A Sb dopant on a N site (SbN) in wurtzite GaN (charge +1, spin 1/2, about C1 symmetry, nucleus: Ga with 3 N at 1.91 to 1.94 Å and 1 Sb at 2.42 Å, 2.42 Å from the atom with the most spin) was studied in r2SCAN on HSE06 geometries (remark: the isotropic part lacks core polarization; in a test radical the isotropic part was over 25% off the all-electron value), where its isotropic hyperfine parameter a(⁶⁹Ga) equals -38.5 MHz and its ⁶⁹Ga anisotropic hyperfine parameter b (A∥ = a + 2b) equals 10.6 MHz. Within harmonic transition-state theory on r2SCAN+rVV10//rev-vdW-DF2, the adsorbed-state conversion of Hf(NH)I into Hf(HI)N on (100)-oriented HfN with hafnium/nitrogen surface termination (remark: the same calculation in rev-vdW-DF2 missed its lab check on barriers; the program warned about an electronic state) is found to have a log10 of the forward rate coefficient in s⁻¹ at 200 °C of -23.9, a log10 of the forward rate coefficient in s⁻¹ at 300 °C of -17.3, a log10 of the forward rate coefficient in s⁻¹ at 400 °C of -12.7 and a log10(k_rev/s⁻¹) at 300 °C of 10.4. the polar Pca2₁ phase of Hf0.5Zr0.5O2 with 12.5 cat.% Lu and 12.5 cat.% Nb (fully relaxed, single Hf12Zr12Lu4Nb4O64 SQS) was studied in r2SCAN+rVV10, where its Lu effective coordination number equals 6.7, its mean bond length of lutetium atoms equals 2.224 Å, its Hf effective coordination number equals 6.7, its mean bond length of hafnium atoms equals 2.132 Å, its Zr effective coordination number equals 6.7 and its mean bond length of zirconium atoms equals 2.143 Å. Within LAK on r2SCAN geometries, an In atom (bonded to 5 O at 2.08 to 2.29 Å) (the lower in coupling of 2 such) in amorphous 5:1:6 indium-gallium-zinc oxide (quenched sample no. 1, free of defects) (remark: such values missed their lab check, which had only other elements; a learned potential made the glass) is found to have a ¹¹⁵In NQCC (C_Q) of -183 MHz. the O_Pt defect 4.0 Å beneath the Si-terminated (011) surface of PtSi (indexed with b < a < c, O off-site after relaxation) was studied in RPBE on rescaled rev-vdW-DF2 geometries (remark: the same calculation in rev-vdW-DF2 missed its lab check on pure metals), where its formation energy of substitutional O on the Pt site relative to H2O(g) − H2(g) and Pt(s) equals 1.63 eV. the aqueous SiF3-OSi(OH)3 + H3PO4 + H3O⁺ reaction (Si–O cleavage, SiO2 cluster model) (3 additional explicit water molecules, 1 M preassociated etchant, associative pathway) was studied in ωB97M-V/SMD//B3LYP-D4 (remark: this method missed its lab check), where its ΔE_elec of TS4 (Si–O cleavage) vs. separated reactants equals -23.2 kJ/mol and its E_el(product complex) − E_el(separated reactants) equals -47.5 kJ/mol. Within optB88-vdW//rev-vdW-DF2, the reaction Ta((CH3)3CN)(N(CH3)2)(NH3)* → Ta((CH3)3CN)(NH3)* + N(CH3)2* on N-terminated ε-TaN(10-11) (remark: the same calculation in rev-vdW-DF2 missed its lab check) is found to have an intrinsic activation energy of the surface step, from the adsorbed reactant of 0.85 eV. Within rev-vdW-DF2//r2SCAN+rVV10, the reaction Hf(NMe2)4 → Hf(NMe2)3* + NMe2* (Hf(NMe2)4 = tetrakis(dimethylamido)hafnium) at a full inhibitor layer of CF3COOH (bound by CF3COOH → C2O2F3* + ½ H2; 6.3 per nm²) on Ru(0001) (clean surface) (1.57 nm² of surface per supercell) (remark: not checked against measurements; from a constrained structure, not a true saddle; its electronic state is in doubt; the adsorbed precursor is ionized, so this holds only at about one per cell; the inhibitors move aside, over an unknown barrier) is found to have an activation barrier from the adsorbed state of 6.67 eV. Within transition-state theory on r2SCAN+rVV10, the ligand transfer F* + Si(CH3)4 → CH3* + SiF(CH3)3, which hands CH3 to a top In atom (originally bonded to 6 F) on InF3 (01-12) surface (periodic surface cell, 1.17 nm² in area) (remark: this method missed its lab check on barriers; a lower path may exist) is found to have a base-10 logarithm of the forward rate constant in s⁻¹ at 150 °C, with the adsorbed state as the initial state of 2.3, a base-10 logarithm of the forward rate constant in s⁻¹ at 250 °C, with the adsorbed state as the initial state of 4.3 and a base-10 logarithm of the forward rate constant in s⁻¹ at 350 °C, with the adsorbed state as the initial state of 5.6. the gas-phase reaction ZnMe(tBu) → ZnHMe + Me2C=CH2 was studied in CCSD(T)//PBE0-D3(BJ) (remark: not checked against measurements), where its enthalpy change of the reaction at 298 K equals 79.2 kJ/mol. A substitutional O dopant (OGe) in diamond-cubic Ge (relaxed off-site O, interstitial–vacancy-like configuration, defect charge -2) was studied in HSE06 (partly with r2SCAN force constants) + T-matrix (remark: not checked against measurements; rough, as its electronic state depends on the k-points; rough, as an atom is too loosely held to be harmonic; rough, as it relaxed to another structure than r2SCAN's; that move may be an artifact of one k-point), where its phonon-scattering resonance frequency f_res equals 1.5 THz. A Zn dopant on an Al site (ZnAl) in α-Al2O3 (net charge -1 e) was studied in DFT-r2SCAN (remark: such values missed their lab check, which had only other elements), where its initial-state shift in Al 2p core-electron binding energy (ΔCEBE) from its perfect-crystal value, for a single atom 2.7 Å from the defect center equals -0.63 eV, its Al 2p binding-energy shift from the defect-free crystal in the initial-state approximation (average of 3 atoms 2.8 Å from the defect center) equals -0.48 eV, its Al 2p binding-energy shift from the defect-free crystal in the initial-state approximation (average of 3 atoms 3.2 Å from the defect center) equals -0.43 eV and its initial-state shift in Al 2p core-electron binding energy (ΔCEBE) from its perfect-crystal value, for a single atom 3.6 Å from the defect center equals -0.49 eV. Within optB88-vdW//r2SCAN+rVV10, Mo(CO)6 adsorbed on a full inhibitor layer of benzotriazole (bound by benzotriazole + NH2* → C6H4N3* + NH3; 3.4 per nm²), less one molecule per cell, on amorphous Si3N4 with surface densities of 4.3 NH2 and 4.3 NH per nm² (1.16 nm² of surface per supercell) (remark: not checked against measurements; one patch of a glass that a learned potential made; the slab has a lower form) is found to have a ΔE_ads for the molecularly adsorbed state (negative = stable) of -0.89 eV. Within scalar-relativistic r2SCAN, a single gas-phase pair of neutral Au and Hg atoms (lowest-energy spin-unrestricted solution found) is found to have a difference between the numbers of majority- and minority-spin electrons at 2 Å of 1, a difference between the numbers of majority- and minority-spin electrons at 2.2 Å of 1, a difference between the numbers of majority- and minority-spin electrons at 2.4 Å of 1 and a difference between the numbers of majority- and minority-spin electrons at 2.6 Å of 1. Within r2SCAN+rVV10, an N atom (in C6H19N3OTa; bonded to 2 C and Ta; N-C 1.46 Å, N-Ta 1.98 Å; one of 2 alike) of the adsorbed product of the step O-Ta(NMe2)4* + H2O → O-Ta(NMe2)3(OH)* + HNMe2 (earlier: Ta(NMe2)5 binds at O-H and loses NMe2 as HNMe2) on hydroxylated α-cristobalite SiO2(101) (single silanols, 4.9 OH/nm²) (coverage 0.61 × 10¹⁴ cm⁻²) (remark: the product may have lower forms) is found to have a height above the topmost non-hydrogen atom of the adsorbate-free surface of 3.1 Å. Within DFT-HSE06, polar orthorhombic (Pca21) Hf0.25Zr0.75O2 (fully relaxed, one Zr24Hf8O64 special quasirandom structure (SQS), single-domain, x_1 along the long axis and x_3 along P, with P referenced to fluorite) (remark: not checked against measurements) is found to have a C44 of 92 GPa, a C55 of 86 GPa and a C66 of 126 GPa.